Simulation summary

crystal, symmetry, system, method, calculated band gap [eV]
triclinic Sr2Pb4O4BrCl3, P1, ε_biax = -3% in the (001) plane, r²SCANh, 3.13